compound & functional & result \\
\hline
Pd on Pd(100), at 445 K and 0.01 ML/s & DFT-PBE & terrace barrier 0.730 eV \\
Au/Pd(100) (T = 400 K, F = 2 ML/s) & VASP (PBE) & terrace barrier 0.601 eV; descent barrier 0.497 eV; log10 of the islands per cm² 12.64; seed left bare at 1 ML 3.37 %; atoms swapped into the seed 0.1 % \\